compound; symmetry; method; result
Ca8CuGa2; C2/m; r²SCAN; "unscreened plasma frequency 1.80 eV; square root of the mean-square Fermi velocity 2.42 ×10⁵ m/s; interconnect figure of merit ρλ 41.4 ×10⁻¹⁶ Ω m²; minimum unscreened plasma frequency 1.47 eV; largest principal value of ωp 2.01 eV; ρ0λ along the best axis 35.5 ×10⁻¹⁶ Ω m²"
MnCo2Ge; P4/mmm; r²SCAN; "unscreened plasma frequency 3.52 eV; square root of the mean-square Fermi velocity 4.15 ×10⁵ m/s; interconnect figure of merit ρλ 18.0 ×10⁻¹⁶ Ω m²; minimum unscreened plasma frequency 3.49 eV; largest principal value of ωp 3.53 eV; ρ0λ along the best axis 17.9 ×10⁻¹⁶ Ω m²"
SnZn3La2; Fmmm; r²SCAN; "unscreened plasma frequency 2.43 eV; square root of the mean-square Fermi velocity 3.17 ×10⁵ m/s; interconnect figure of merit ρλ 29.1 ×10⁻¹⁶ Ω m²; minimum unscreened plasma frequency 2.06 eV; largest principal value of ωp 2.62 eV; ρ0λ along the best axis 24.0 ×10⁻¹⁶ Ω m²"
Fe4MoNb; F-43m; r²SCAN; "unscreened plasma frequency 3.24 eV; square root of the mean-square Fermi velocity 2.78 ×10⁵ m/s; interconnect figure of merit ρλ 14.0 ×10⁻¹⁶ Ω m²; degree of spin polarization of the current -34 %"
Cu2ZnMnTe4; I-42m; r²SCAN+rVV10; "unscreened plasma frequency 2.80 eV; square root of the mean-square Fermi velocity 3.93 ×10⁵ m/s; interconnect figure of merit ρλ 30.2 ×10⁻¹⁶ Ω m²; minimum unscreened plasma frequency 2.77 eV; largest principal value of ωp 2.85 eV; ρ0λ along the best axis 29.7 ×10⁻¹⁶ Ω m²"
YSc2Zn9; R-3m; r²SCAN; "unscreened plasma frequency 4.35 eV; square root of the mean-square Fermi velocity 4.66 ×10⁵ m/s; interconnect figure of merit ρλ 13.0 ×10⁻¹⁶ Ω m²; minimum unscreened plasma frequency 4.08 eV; largest principal value of ωp 4.48 eV; ρ0λ along the best axis 12.3 ×10⁻¹⁶ Ω m²"
GaPd2Ba5; I4/mcm; r²SCAN; "unscreened plasma frequency 1.73 eV; square root of the mean-square Fermi velocity 2.62 ×10⁵ m/s; interconnect figure of merit ρλ 48.1 ×10⁻¹⁶ Ω m²; minimum unscreened plasma frequency 1.48 eV; largest principal value of ωp 1.84 eV; ρ0λ along the best axis 42.5 ×10⁻¹⁶ Ω m²"
IrZr4C2; Cmcm; r²SCAN; "unscreened plasma frequency 2.77 eV; square root of the mean-square Fermi velocity 3.80 ×10⁵ m/s; interconnect figure of merit ρλ 26.8 ×10⁻¹⁶ Ω m²; minimum unscreened plasma frequency 1.80 eV; largest principal value of ωp 4.07 eV; ρ0λ along the best axis 14.1 ×10⁻¹⁶ Ω m²"